DFT results

Formula  Symmetry  System  Functional  DOS near EF (about ±0.2 eV) [states/eV per atom]
Sc3Cu4Si2  P-62m  on the lattice of Sc3Zn4Si2  r2SCAN meta-GGA  0.558
Au-Al compound Au3Al  No. 194  -  DFT-LDA  0.327
Y-Ni-Zn compound YNi2Zn4  No. 139  -  SCAN+rVV10  0.449
Cu2InSiS4  No. 121  -  TM  0.247